Calculated properties

compound & space group & method & electronic density of states near the Fermi level (within about 0.4 eV) [states/eV per atom] \\
\hline
NbTa5C6 & Pmmm & DFT-LDA & 0.311 \\
ordered Hf0.5Ti0.5N & P3m1 & optB86b-vdW & 0.377 \\